According to r2SCAN+rVV10, C13H8N4S4 in C2/c, No. 15 has an energy above the convex hull of 343 meV per atom, a cohesion energy of 5.00 eV/atom and a density ρ of 1.66 g/cc.